H at the Se site of monolayer PdSe2 in the pentagonal phase (free-standing) / rev-vdW-DF2 (remark: a lower bound, as the guest's own compounds aren't counted; not checked against measurements) / neutral defect formation energy (Se-rich, H from H2 gas) 2.07 eV / neutral defect formation energy (Pd-rich, H from H2 gas) 1.88 eV
the gas-phase dissociative ionization e⁻ + AlMe(OiPr) → Al(OiPr)⁺ + CH3 + 2 e⁻ / B2GP-PLYP-D3(BJ)//ωB97X-D3(BJ) (remark: not checked against measurements) / thermochemical threshold E_th(0 K) 9.79 eV
methylated amorphous SiO2 (a model of SiOCH), with 2.8 Si-CH3 and 1.4 OH per nm², reaction OH* + AcOH → OAc* + H2O (AcOH = acetic acid), 1.45 nm² cell, gas at 10 Pa / transition-state theory on rev-vdW-DF2//r2SCAN+rVV10 (remark: this method missed its lab check on sticking probabilities; a lower, reacted state exists; one patch of a glass that a learned potential made; the slab may have a lower form) / E_a(from adsorbed state, 250 °C) in the Arrhenius rate law 0.75 eV / log10 of the forward rate constant from the adsorbed state (s⁻¹) at 250 °C 4.4 / log10 k_r (reverse reaction, k_r in s⁻¹) at 250 °C 8.3 / log10 of the reaction probability at 250 °C -6.1
In,Ta-codoped polar orthorhombic HfO2 (Pca2₁) with 6.25% In and 6.25% Ta on the cation sites, unstressed, one Hf28In2Ta2O64 SQS, uniform polarization inversion, SA-type oxygen displacement across the cation planes, Pbcm structure on the path / r2SCAN+rVV10 / average volume per cation in the transition-state structure 32.31 Å3 / computed energy gap (at the transition state) 4.30 eV
hydrogen impurity at the CSL Σ5 (310)[001] symmetric tilt boundary in fcc iridium, ground-state solute position, one solute per 0.94 nm² of boundary / r²SCAN / closest H-Ir separation at the solute atom 1.73 Å / Bader charge of the H solute -0.06 e / V_Vor(H solute) 10.6 Å3
GaCl3 on fluorinated bixbyite In2O3(111) (10.1 F/nm²), molecularly adsorbed at 0.56 per nm² / r2SCAN+rVV10 (remark: one of several forms of this termination; a bond of the surface opens) / net QTAIM charge of the adsorbate 0.10 e / adsorption-induced vacuum level shift 0.22 eV
Ge(GeH3)2F-GeH3 + H2O2 reaction in water (Ge–Ge bond oxidation, Ge cluster model), stepwise oxidative pathway, 1 M etchant, 3 added explicit waters / ωB97M-V/SMD//B3LYP-D4 (remark: this method missed its lab check; in ωB97M-V/SMD it lies below a neighboring minimum, so is no barrier from that side) / Gibbs free energy of the first transition state (Ge-O bond formation and 2 H transfers) relative to the separated reactants at 25 °C 77.0 kJ/mol
BHOC(CF3)(CHC(CF3)(O)) adsorbed on Ru(0001) / rev-vdW-DF2 (remark: some starts fell apart, so it may be short-lived) / shortest B–Ru bond length between adsorbate and surface 2.16 Å / shortest H–Ru bond length between adsorbate and surface 1.78 Å / shortest C–Ru bond length between adsorbate and surface 2.13 Å / shortest O–Ru bond length between adsorbate and surface 2.18 Å / d_B–H of the adsorbed species 1.37 Å / d_B–O of the adsorbed species 1.39 Å
Gd-doped, O-deficient tetragonal Hf0.5Zr0.5O2 (P42/nmc) with Gd on 6.25% of cation sites and compensating vacancies on 1.56% of O sites, in-plane cell vectors of the polar phase's (111) plane scaled by +1% biaxial strain, own orientation of lowest energy, one special quasi-random Hf15Zr15Gd2O63 cell / r2SCAN+rVV10 (remark: the tetragonal cell is distorted, and is tetragonal only on average) / average effective coordination number of Gd 7.7 / d_mean(Gd), bond length 2.355 Å / average effective coordination number of Hf 6.3 / d_mean(Hf), bond length 2.122 Å / average effective coordination number of Zr 6.7 / d_mean(Zr), bond length 2.161 Å
two-atom system of uncharged B and Ir in free space, collision: head-on, energy: CM frame, electronic state: lowest found / scalar-relativistic Hartree-Fock (remark: not checked against measurements; lacks spin-orbit coupling, which matters here) / closest-approach distance at 1 eV 1.425 Å / closest-approach distance at 3 eV 1.361 Å / closest-approach distance at 10 eV 1.220 Å / closest-approach distance at 30 eV 1.045 Å / closest-approach distance at 100 eV 0.827 Å / closest-approach distance at 300 eV 0.621 Å
gaseous AlMe(OH)⁻, singlet, anion of: hydroxo(methyl)aluminium / ωB97X-D3(BJ) / Al Hirshfeld charge -0.22 e / total Hirshfeld charge of the methyl group -0.39 e / Hirshfeld charge on the OH ligand -0.39 e
amorphous HfO2 with 6.7 OH/nm², reaction C2H5O* + H2O → EtOH + OH* at a full inhibitor layer of ethanol (bound by EtOH + OH* → C2H5O* + H2O; 5.9 per nm²), simulation cell cross-section 1.19 nm² / r2SCAN+rVV10 (remark: one patch of a glass that a learned potential made; the reference surface relaxed to a lower form) / d_O-Hf (new bond, product state) 2.00 Å
ZrO2 (polar orthorhombic Pca2₁) doped with Fe on 18.8% of the cation sublattice and charge-balanced by vacancies on 4.69% of O sites, σ = 0, Zr26Fe6O61 SQS (one configuration), homogeneous P reversal through P4_2/nmc / r2SCAN+rVV10 (remark: not checked against measurements; includes an atom's hop to another site; an electronic state is unsure) / energy difference between the reversed and initial states at fixed dopant positions -25.6 meV per formula unit / ferroelectric polarization P_s along c, half of the total reversal 2P_s 36.7 μC cm⁻²
gaseous Ru(allyl)Br(CO)⁺, doublet, cation of: (allyl)bromo(carbonyl)ruthenium / ωB97X-D3(BJ) / Hirshfeld spin population ρ_spin(Br) 0.17 / spin population (Hirshfeld) of coordinated CO 0.00
pristine W(110), chlorotrimethylsilane adsorbed, in-plane cell area 1.13 nm², pressure of the gas 10 Pa / transition-state theory on r2SCAN+rVV10 / lg θ_eq for molecular adsorption at 250 °C, with no reactions considered -4.8
AlCl2F adsorbed on Al/Ir-terminated IrAl(110) / detailed balance with unit sticking on RPBE//rev-vdW-DF2 (remark: the same calculation in rev-vdW-DF2 missed its lab check on binding energies) / log₁₀ of the desorption rate coefficient in s⁻¹ at 200 °C 4.1 / log₁₀ of the desorption rate coefficient in s⁻¹ at 300 °C 6.4 / log₁₀ of the desorption rate coefficient in s⁻¹ at 400 °C 7.9